Calculated properties

1. SnSiO4 (I-4), at 5 GPa: DFT (r2SCAN) volume 13.8 Å³ per atom
2. Ir2CoNi (C2/m), +1.5% uniaxial strain along [100]: DFT-PBEsol volume 12.6 Å³ per atom